{"formula": "wurtzite-structure ZnO", "case": "+2% biaxial strain in the (0001) plane of the film", "xc": "PBEsol", "remark": "not checked against measurements", "longitudinal bulk acoustic wave velocity along the c axis, open circuit [km s⁻¹]": 5.99}
{"formula": "antipolar Pbca-HfO₂ with 12.5% of the host cations replaced by yttrium and 12.5% by tantalum", "case": "zero stress, one Hf₂₄Y₄Ta₄O₆₄ special quasirandom structure (SQS)", "xc": "r2SCAN+rVV10", "effective coordination number of O": 3.4, "average first-shell bond length of O [Å]": 2.129}